With PET-OMat-S (machine-learned potential), we obtain for PtRhV<sub>4</sub> in F-43m, cubic a bulk modulus of 190 GPa.
With hybrid DFT (HSE06), we obtain for Co<sub>3</sub>Fe<sub>2</sub>MnNi<sub>2</sub> in Cmmm, orthorhombic (remark: not the ground state; doubtful: it includes the strain energy of another functional's geometry) a formation energy of 0.0 eV per atom.
With DFT (PBEsol), we obtain for MgTa2O6 in P42/mnm (+3% uniaxial strain along [110]) a hole mass (harmonic mean over directions) of 2.235 m_e, an energy relative to the unstrained cell of 10.74 meV/atom and a uniaxial stress, positive in tension of 9.846 GPa.
With hybrid DFT (HSE06), we obtain for NaScAg2Cl6 in R3 (pressure: 3 GPa) a volume of 23 Å³ per atom.
With PBEsol+DMFT, we obtain for Fe<sub>2</sub>Ge<sub>2</sub>Y in I4/mmm, tetragonal (biaxial ε<sub>∥</sub> = +1.5%, (001) plane) a largest lasting moment of a d shell in the paramagnet of 0.503 μB, a largest instantaneous moment of a d shell of 1.802 μB and a mass enhancement of the quasiparticles of 1.565.
When unstrained BiNbO4 (phase not stated) is measured, the band gap is 2.6 eV. Calculations on BiNbO<sub>4</sub> in Cmc2<sub>1</sub>, orthorhombic (biaxial ε<sub>∥</sub> = -0.75%, (001) plane) with r2SCAN+rVV10 yield a computed band gap of 2.9 eV.
Calculations on AlB<sub>4</sub>Mn<sub>2</sub>Ta in Pmmm, orthorhombic with rSCAN (remark: doubtful: it includes the strain energy of another functional's geometry) yield a formation energy of -0.5 eV per atom.
With MACE-MPA-0 (machine-learned potential), we obtain for Al<sub>7</sub>As<sub>4</sub>Sb<sub>3</sub> in R3, rhombohedral a volume of 26 Å³ per atom.
With r2SCAN+rVV10, we obtain for Mn7CuO8 in P4/mmm (remark: not the ground state) a density of states within about 0.4 eV of the Fermi level of 0.238 states/eV per atom, a spin polarisation near the Fermi level of 76.91 % and a largest spin moment on one atom of 4.336 μB.
Calculations on MoO<sub>6</sub>Sr<sub>3</sub> in C2/m, monoclinic with HSEsol yield a computed band gap of 3.5 eV.
Calculations on Ni5In2 in Cccm (-3% biaxial strain in the (001) plane) with PET-OMat-S (machine-learned potential) yield an energy relative to the unstrained cell of 16.91 meV/atom and a mean in-plane stress, positive in tension of -6.574 GPa.
Calculations on C<sub>3</sub>HfTiW<sub>2</sub> in Cm, monoclinic with PET-OMat-S (machine-learned potential) (remark: without LO-TO splitting) yield a highest zone-center phonon of 722 cm⁻¹.
Calculations on Bi2Se2S in R3m with TASK yield a hole mass (harmonic mean over directions) of 0.311 m_e.
Measurements on O2Pb (P42/mnm) find a formation enthalpy of -274.47 kJ/mol (298 K). Calculations on fluorite-type O<sub>2</sub>Pb with MACE-MPA-0 (machine-learned potential) yield a formation energy of -0.9 eV per atom.
With hybrid DFT (HSE06), we obtain for Pb<sub>2</sub>S<sub>3</sub>SeSn<sub>2</sub> in Cmmm, orthorhombic a formation energy of -0.5 eV per atom.
With DFT (r2SCAN), we obtain for Ba<sub>3</sub>O<sub>9</sub>Sn<sub>2</sub>Zr in P4/mmm, tetragonal (at 3 GPa) a volume of 14 Å³ per atom.